## (11-20)-oriented TiP-type hafnium phosphide surface, slab thickness = 5.4 Å
r²SCAN results
WF: 4.06 eV

## (100)-oriented tetragonal indium bismuthide surface (P4/nmm, #129), slab thickness = 12.4 Å
PBE results
WF: 3.98 eV